DFT results

1. AuTaO3 in P2/m: r²SCAN+rVV10 formation energy per atom -2.06 eV atom⁻¹
2. chalcopyrite CuBSe2: HSE06 hybrid DFT calculated band gap Eg 2.39 eV
3. Mg2Ga2Sb2TeSe in Pm, (21-2) facet: r²SCAN+rVV10 surface formation energy 0.58 J/m^2
4. HgAsP in C222_1: r²SCAN+rVV10 formation energy per atom 0.03 eV atom⁻¹